Simulation summary

The substitutional-interstitial Ti-N pair (Ti on the Rh site) in Rh [Fm-3m] (108-site cell, d_pair = 2.03 Å, 4 host neighbors in common, CN(N–Rh) = 5) was studied in r²SCAN, where its change in relaxation volume upon pair formation equals -0.9 Å3, its max. displacement of a matrix atom equals 0.11 Å, its Bader charge on Ti equals 1.56 e, its shortest titanium-rhodium distance equals 2.60 Å, its off-centre shift of titanium relative to its lattice site equals 0.13 Å and its Bader charge on N equals -1.01 e.

a single Ca atom adsorbed on a suspended 2H-WSe2 monolayer was studied in HSE (remark: such sites, shapes and spins missed their lab check), where its q_Bader(Ca), charge state -1 equals 0.89 e.

A surface Si atom (bonded to H, Si and 2 Ge; 1.6 Å below the adsorbate-free surface's top heavy atom) beside reacted SiHMe3 (split into C3H10OSi (with OH from the slab, with no bond to the surface) and H (on Si)) on Si0.5Ge0.5(100) with every Si–Ge dimer saturated by OH (on Si) and H (on Ge), adjacent dimers in a row oppositely oriented (adsorbate coverage of 0.82 per nm²) was studied in PBEsol ΔSCF on r²SCAN+rVV10 geometries (remark: its lab check passed, but had no case like this; one random arrangement of the alloy; other products may be lower), where its Si 2p3/2 binding energy (referenced to the vacuum level of the adsorbate-free surface, calibrated to one measured line) equals 103.88 eV and its Si 2p3/2 relative binding energy (substrate line set to zero) equals 0.12 eV.

Within r²SCAN, NbAl3 [I4/mmm] (D022 structure, uniaxial tension along [100] at a constant hydrostatic tension of 2 GPa, all other stress components relaxed, stress and strain measured from the hydrostatic state) (remark: past the first instability in r2SCAN) is found to have a lateral strain normal to both the tensile axis and [010] at 15% elongation of 0.0 %, a lateral strain normal to both the tensile axis and [010] at 15.7% elongation of 0.3 %, a lateral strain normal to both the tensile axis and [010] at 16.2% elongation of 0.5 %, a lateral strain normal to both the tensile axis and [010] at 16.9% elongation of 0.7 % and a lateral strain normal to both the tensile axis and [010] at 17.5% elongation of 1.4 %.

Within rev-vdW-DF2, the reaction step c-C5H5* → CHCHCHCHCH* over Ir(100) is found to have a C–C distance at the transition state (breaking bond) of 1.98 Å, a ν_imag of the transition state (magnitude, slab frozen) of 437 cm^-1, a q_ads(TS), net Bader charge of -0.31 e and a ZPE correction to Ea,fwd of -0.06 eV.

Within B3LYP-D4/C-PCM, the third transition state in the aqueous oxidation of the Si-Si bond of Si(SiH3)F2-SiH3 (a cluster model of silicon) by H2O2 (1 further explicit water, etchant at 1 mol/L, multistep oxidation; at this point: Si-O forms, Si-Si breaks, O-O breaks and H transfer) (remark: a structure keeps a stray imaginary mode) is found to have a length of the Si–Si bond to the leaving group of 2.399 Å and a magnitude of the imaginary frequency ν‡ of 242 cm^-1.

B interstitial in a-TiB2 (relaxed from the largest voids, site-averaged) was studied in PBEsol on r²SCAN geometries (remark: not checked against measurements; a learned potential made the glass; the glass settled further at some sites), where its solution energy relative to bulk B equals -0.47 eV.

Within r²SCAN, a Ga atom (bonded to 5 O; 3.02 Å from the defect) at an O vacancy with one H 4.1 Å away (charge -1; as H on metal; the missing O was bonded to 3 In and 1 Ga; the metals nearest to the vacant site are In at 1.6 Å, In at 1.7 Å, In at 2.5 Å, In at 3.3 Å and In at 3.4 Å) in a-InGaZnO (In:Ga:Zn = 4:1:1) (remark: not checked against measurements; a learned potential made the glass; it may ionize in a larger cell; metals trap two of the electrons, and in HSE06 such forms are almost never as stable as charge +1; without the cell's charged background, about 0.2 eV higher per unit of positive charge; with the core hole its sign may differ) is found to have a Ga 1s BE shift (initial state only) vs. mean Ga BE of the defect-free film of 0.27 eV and a Ga 1s binding energy shift in the initial-state approximation, relative to the same atom without the defect of 0.02 eV.

Si3H8(ads) → SiH3SiH2(ads) + SiH3(ads) on Mo3Si(110) (Si termination, Cl precoverage 8.9 nm⁻²) (supercell area of 1.35 nm²) was studied in r²SCAN+rVV10//rev-vdW-DF2 (remark: not checked against measurements; the layer rearranges into a higher form than its reference, and a lower one may exist), where its energy of reaction with all species adsorbed separately equals 1.53 eV.

Within r²SCAN molecular dynamics, a recoiling Sb atom in GaSb [F-43m] (bonded to 4 Ga, 144-atom cell at 0 K, kicked about 3° off [-1-1-1], 3° from pointing at a bonded neighbour, on a line that passes 0.1 Å from the Ga atom 2.6 Å ahead) (remark: not checked against measurements) is found to have a threshold displacement energy for any permanent damage of 7.93 eV and a displacement threshold Td for generating any Frenkel pair of 7.93 eV.

Within HSE06//r²SCAN+rVV10, the reaction 1/2 N2(g) → N(surface) on clean InP(110) surface after uptake of 2.7 N atoms/nm² (1.47 nm² supercell) (remark: r2SCAN+rVV10 missed its lab check on metals; a rebuilt layer, which a real surface needn't reach) is found to have a mean ΔE_rxn from zero up to this coverage of 0.29 eV and a mean energy of reaction for raising the coverage from 1.4 per nm² to this value of -0.26 eV.

Within TASK, an O vacancy with 2 N in place of 2 O beside it near the interface of amorphous Al2O3 on amorphous SiO2 (0.6 Å into the amorphous Al2O3 from interface 1) (remark: one site in one model; shallow levels aren't counted; involves a charge at which two N have bonded as N2 or its anion; the defect moves or rebonds away from this site; includes a wider rearrangement of the stack) is found to have a most stable defect charge state with the Fermi energy at the amorphous Al2O3 valence-band edge of 3 e and an equilibrium charge state at EF = EC in a-Al2O3 of -2 e.

Within r²SCAN+rVV10, the band of the antisymmetric Si-Cl stretch of Cl bonded to Si (3 modes per cell) at the reacting site after the step O-H* + Si2Cl6 → O-Si(SiCl3)Cl2* + HCl (SiCl3 = trichlorosilyl) on amorphous InGaZnO4 with a surface OH density of 6.9 nm⁻² (1.2 nm² surface cell) (remark: one small patch, and a learned potential made the glass; the product may have lower forms) is found to have a bond length averaged over the stretching bonds of 2.051 Å, a Cartesian interatomic force constant along the bond of 14.4 eV/Å² and a band composition (share of the assigned motion) of 76 %.

Within r²SCAN+rVV10, the reaction Si-H + H2S → Si-SH + H2 of one molecule with one Si-H bond in a-Si:H with C_H = 10 at.% (simulation cell: H12Si108) (lowest located in a site search for this bond type) (remark: barely checked against measurements; a learned potential made the glass; some cells of the glass have a lower form; probably about 0.2 eV too low, to judge by coupled cluster on molecules; a higher saddle may lie on the way; the gap nearly closes, so one determinant may be unreliable) is found to have a transition-state energy relative to the gas-phase molecule and pristine glass of 0.81 eV.

Within B3LYP-D4/C-PCM, the first transition state encountered when HF and H3O⁺ jointly cleave the Ge-Si bond of GeH(OH)2-SiH3 (a cluster representing SiGe) in aqueous solution (3 further explicit waters, etchant at 1 mol/L, its parts already together, associative path; at this point: Ge-F forms and 2 H transfers) is found to have a germanium–silicon separation along the bond to the leaving group of 2.388 Å, a magnitude of the imaginary frequency ν‡ of 170 cm^-1, a length of the forming Ge–F bond of 2.244 Å and an entering group–reaction centre–leaving group angle of 82 degrees.

gaseous Ta(vinyl)Cl4 (name: tetrachloro(vinyl)tantalum) was studied in binary-encounter-Bethe (BEB) theory on G0W0 levels//ωB97X-D3(BJ) (remark: not checked against measurements), where its electron-impact ionisation rate coefficient for Maxwellian electrons at kT = 2 eV equals 4.5e-16 m³/s, its electron-impact ionisation rate coefficient for Maxwellian electrons at kT = 3 eV equals 4.3e-15 m³/s, its electron-impact ionisation rate coefficient for Maxwellian electrons at kT = 5 eV equals 3.1e-14 m³/s and its electron-impact ionisation rate coefficient for Maxwellian electrons at kT = 10 eV equals 1.7e-13 m³/s.

The Al_Zn–V_Zn center in wurtzite ZnO (charge -1, C1 symmetry, local vibrational mode: the 5th highest of 7 found about its light atoms, in a phonon gap) was studied in r²SCAN (remark: the defect has a further local mode, which wasn't calculated), where its fraction of the mode's kinetic energy on one O atom 1.73 Å from the defect Al atom equals 0.22, its fraction of the mode's kinetic energy on one O atom 1.80 Å from the defect Al atom equals 0.16, its mode kinetic energy fraction on the defect Al equals 0.14, its fraction of the mode's kinetic energy on one O atom 1.79 Å from the defect Al atom equals 0.10, its mode kinetic energy fraction on the larger contributor of 2 nearby Zn atoms equals 0.09 and its fraction of the mode's kinetic energy on a nearby Zn atom (smaller contribution of 2 such atoms) equals 0.07.

Within HSE, a Pb atom occupying a Ce lattice site in ceria (CeO2) [Fm-3m] is found to have a nearest-neighbor Pb-O distance (charge state 0) of 2.31 Å, an off-center distance of the Pb dopant, charge state 0 of 0.00 Å, a nearest-neighbor Pb-O distance (charge state -2) of 2.53 Å and an off-center distance of the Pb dopant, charge state -2 of 0.00 Å.

a Pca2_1 ZrO2 (001) slab in vacuum (6 cation layers) (polarization along c, 1×2 cell, OH⁻-capped positive face and H⁺-capped negative face with 2 of each per cell, 1 Sn replacing Zr per 53 Å² cell, dopants at the film center) was studied in r²SCAN on r²SCAN+rVV10 geometries (remark: not checked against measurements), where its solution energy (taking up rutile SnO2 and giving off monoclinic ZrO2) equals 0.422 eV per Sn.

I/Ge(100), coverage 9.4 I nm⁻², adsorbed on the clean p(2×2) buckled-dimer reconstruction (1.28 nm² supercell) was studied in HSE06//r²SCAN+rVV10 (remark: a rebuilt layer, which a real surface needn't reach; r2SCAN+rVV10 missed its lab check on level shifts), where its highest occupied energy level in the top half of the slab with respect to vacuum equals -6.33 eV and its conduction band minimum of the slab's upper half relative to vacuum equals -4.89 eV.

An O atom (bonded to 2 In and 1 Ga; 2.99 Å from the defect) at an O vacancy holding one H (charge -1; as H on metal; the missing O was bonded to 3 In and 1 Ga; nearest metals In at 2.1 Å, In at 2.2 Å, Ga at 2.5 Å, In at 2.7 Å and In at 3.6 Å) in amorphous oxide of In and Ga in the atomic ratio 3:1 was studied in r²SCAN (remark: not checked against measurements; a learned potential made the glass; it may ionize in a larger cell; metals trap two of the electrons, and in HSE06 such forms are almost never as stable as charge +1; without the cell's charged background, about 0.2 eV higher per unit of positive charge; with the core hole its sign may differ), where its O 1s BE shift (initial state only) vs. mean O BE of the defect-free film equals 0.37 eV and its O 1s binding energy shift in the initial-state approximation, relative to the same atom without the defect equals -0.03 eV.

An ordered monolayer of the carboxylic acid C11H5F17O2 (R-COOH → RCOO* + ½ H2, R = 1H,1H,2H,2H-perfluorodecyl) on bare θ-TaN(0001), ending in Ta (2.69 molecules per nm², 1 per cell) was studied in optB88-vdW on rev-vdW-DF2 geometries (remark: not checked against measurements; noisy by about 0.05 eV), where its work function Φ of the uncoated substrate equals 5.27 eV.

Within GGA-PBEsol, an atomic S adsorbate on the (110)-oriented surface of Mo [Im-3m] (unreconstructed stepped (5 4 -1) slab, [1-11]-oriented steps, terraces 11.5 Å wide, one S adatom every 8.1 Å along the step, bound to 1 terrace, 1 step-edge and 2 step-base Mo atoms) is found to have a vertical position with respect to the bulk-terminated step edge (positive upward) of -0.38 Å, a Δx from the unrelaxed step edge (+x towards the lower terrace) of 2.32 Å and a shortest sulfur-molybdenum distance of 2.45 Å.

the aqueous conversion of [Nb(O2)3(H2O)2]⁻ (dodecahedral, singlet, ligand bound by 6 O) to [Nb(O2)3(H2O)]⁻ (capped octahedral, singlet, ligand bound by 6 O) (balanced by liquid water; ligand, in any protonation state: peroxide) was studied in ωB97M-V/SMD//B3LYP-D4 with 12 explicit outer waters and a learned potential's vibrations (remark: not checked against measurements; unsure by about 10 kJ/mol), where its ΔG° at 25 °C equals 9.0 kJ mol⁻¹.

Within r²SCAN+rVV10, a gain peak (mostly the O-C stretch of CH3 bonded to O) in the infrared difference spectrum (after less before, reacting groups only, field normal to the surface, 20 cm-1 line width) of the step O-H* + SiMe3(OMe) → O-SiMe2(OMe)* + CH4 on amorphous SiO2 with a surface OH density of 4.1 nm⁻² (1.5 nm² surface cell) (remark: not checked against measurements; one small patch, and a learned potential made the glass; the product may have lower forms) is found to have an IR intensity gain per cell, expressed as a single line of equal peak height of 8.2 km/mol.

Within r²SCAN, As replacing N at an edge-type threading dislocation with an a-type Burgers vector in GaN [P6_3mc] (Burgers vector 1/3⟨11-20⟩, line along [0001], glide plane (1-100), core structure: 8 ring, one defect per 10.4 Å of line) (remark: not checked against measurements) is found to have a core-site defect level (+2/0) above bulk Ev of 0.98 eV, a core-site defect level (0/-2) above bulk Ev of 1.92 eV and a bulk defect level (+1/0) above Ev of 0.07 eV.

Within rev-vdW-DF2 on r²SCAN+rVV10 geometries, the reaction Y-O + NH3 → Y-NH2 + H-O of one molecule with one Y-O bond in Y2O3 (amorphous) (single representative site, r(Y–O) = 2.21 Å, 6 O on the attacked Y, 4 Y on the leaving O, angles to the bond 94°/106°/132°) (remark: not checked against measurements; a learned potential made the glass; other bonds change too; the search is unsure in glasses with a metal; includes a lasting rearrangement of the glass) is found to have an initial-state energy (molecule next to the bond) referenced to the free gas and the bare glass of 0.97 eV.

Within DD-RSH-CAM, interstitial Mg in orthorhombic Sb2Se3 [Pnma] (remark: a further charge may be stable; a lower state may be missing; this method missed its lab check) is found to have a maximum stable charge state of 2 e.

An In atom (bonded to 5 O; 3.20 Å from the defect) at an O vacancy holding two H (charge 0; as two H on metals; the missing O was bonded to 3 Ga; nearest metals Ga at 1.6 Å, Ga at 2.1 Å, Ga at 2.4 Å, In at 3.3 Å and Ga at 3.4 Å) in amorphous In-Ga oxide (In:Ga = 1:1) was studied in HSE06 on r²SCAN geometries (remark: such values missed their lab check, which had only other elements; a learned potential made the glass; includes a lasting rearrangement of the glass), where its ¹¹⁵In C_Q equals -296 MHz.

Within HSE, interstitial O near the HfO2/Si(001) interface (0.7 Å into the Si from interface 1, the upper (001) face of Si against HfO2, bonded to 2 Hf + 1 Si at charge 0, bonded to 3 Hf at charge -2) (remark: one site in one model; its depth differs with its charge) is found to have a total spin magnetic moment (q = -2) of 0.00 μ_B, an O–Hf bond length, the shortest bond of the O atom, in charge state -2 of 2.096 Å and an atomic charge of O in the intrinsic atomic orbital basis, charge state -2 of -0.81 e.

Within r²SCAN, a Ga atom (bonded to 4 O; 3.36 Å from the defect) at interstitial H (charge -1; as a hydroxyl; nearest metals In at 2.6 Å, In at 2.6 Å, Ga at 2.7 Å, In at 2.7 Å and Ga at 3.0 Å) in a-InGaZnO (In:Ga:Zn = 3:2:1) (remark: such values missed their lab check; a learned potential made the glass; it may ionize in a larger cell; metals trap two of the electrons, and in HSE06 such forms are almost never as stable as charge +1) is found to have a nuclear quadrupole coupling constant C_Q of ⁷¹Ga of 22.3 MHz and a quadrupolar asymmetry parameter ηQ of 0.79.

The Al_Si–C_N center in β-Si3N4 [P6_3/m] (global-minimum configuration found for each charge state) was studied in HSE (remark: not checked against measurements), where its relaxation volume ΔV_rel of the 0 charge state equals 5.3 Å3, its formation energy sensitivity to equibiaxial tensile strain in the (001) plane for the defect with charge 0, ∂E_form/∂ε equals -301 meV/%, its strain derivative of the defect formation energy for uniaxial stress along [100] (tensile strain positive), charge state 0, minimum over defect orientations equals -103 meV/% and its strain derivative of the defect formation energy for uniaxial stress along [100] (tensile strain positive), charge state 0, maximum over defect orientations equals -63 meV/%.